Calculated properties

We ran HSE06 hybrid DFT on NiFe2O4 (P4122) and found that its max abs(m) in Fe atomic spheres is 3.99 μ_B and its max abs(m) in Ni atomic spheres is 1.67 μ_B. As measured, NiFe2O4 (Fd-3m) has an ordered moment of 4.73 μB (for Fe, octahedral site, neutron diffraction) and an ordered moment of 2.22 μB (for Ni, octahedral site, neutron diffraction).